Computed values

Li2HfWS6 in R3 by GGA-PBE → volume per atom 19.6 Å^3/atom
NaYF4 in R-3m, under 7.5 GPa by PET-OMat-S (machine-learned potential) → volume per atom 12.8 Å^3/atom